First-principles data

According to rev-vdW-DF2, Ca6PtAg (space group Amm2) (+2.25% uniaxial strain along [010]) has an average DOS within approximately ±0.2 eV of the Fermi level of 0.724 states/eV per atom, a strain energy of 1.075 meV per atom and a uniaxial stress (tension positive) of 0.547 GPa.
At the HLE17 level, Al2CuTi3 (space group P2/m, #10) shows an average DOS within approximately ±0.2 eV of the Fermi level of 1.095 states/eV per atom.
At the LDA level, hexagonal Mn3Ge shows an average DOS within approximately ±0.2 eV of the Fermi level of 1.462 states/eV per atom, a spin polarization ratio near the Fermi energy of -17.23 % and a largest local spin magnetic moment μ_spin of 1.861 μB. As measured, Mn3Ge (P63/mmc) has an ordered moment of 2 μB (hexagonal, for Mn, neutron diffraction).
According to MS0, CuAg (space group P4/nmm, #129) (on the lattice of RhCu) has an average DOS within approximately ±0.2 eV of the Fermi level of 0.250 states/eV per atom.
At the HSE06 level, HfNi2Ge2 (space group I4/mmm, #139) shows an average DOS within approximately ±0.2 eV of the Fermi level of 0.350 states/eV per atom.
At the WC level, AlHfC2 (space group P4/mmm, #123) shows an average DOS within approximately ±0.2 eV of the Fermi level of 0.587 states/eV per atom and a mean Fermi speed of 4.503 10⁵ m/s.
At the HSE06 level, Al4AsSbBi2 (space group P2/m, #10) (at 1 GPa) shows an average DOS within approximately ±0.2 eV of the Fermi level of 0.370 states/eV per atom.
At the r2SCAN level, V5TaC3 (space group R3, #146) shows an average DOS within approximately ±0.2 eV of the Fermi level of 0.381 states/eV per atom.
According to HSE06, Pd3Ca2 (space group Immm, #71) has an average DOS within approximately ±0.2 eV of the Fermi level of 0.281 states/eV per atom.
According to r²SCAN+SOC, Ca4TeSI2 (space group P2/m, #10) has an average DOS within approximately ±0.2 eV of the Fermi level of 0.441 states/eV per atom.
At the r²SCAN+rVV10 level, AgHfMg4 (space group P4/mmm, #123) (remark: doubtful: it relaxed to a cell whose proportions differ from the given one's by over 8%) shows an average DOS within approximately ±0.2 eV of the Fermi level of 0.462 states/eV per atom.
At the HISS level, L11 PtPd (space group R-3m, #166) shows an average DOS within approximately ±0.2 eV of the Fermi level of 1.033 states/eV per atom and a mean Fermi speed of 5.147 10⁵ m/s.